Calculated properties

crystal  space group  system  functional  remark  harmonic mean of the directional hole effective masses [m0]  experimental value
wurtzite gallium mononitride  -  -  PW91  -  0.382  hole mass 0.8 m_e (wurtzite)
InGaS2  -  2D sheet, biaxial in-plane strain ε = -2%  DFT-PBEsol  doubtful  0.367  -
GaTaO4 (gallium orthotantalate)  #36  +2% biaxial strain parallel to (010), zero out-of-plane strain  DFT-PBE  doubtful  1.524  -
Na2GeO3 (sodium metagermanate)  #36  +2.25% biaxial strain parallel to (001), zero out-of-plane strain  r2SCAN+D3(BJ)  -  3.444  -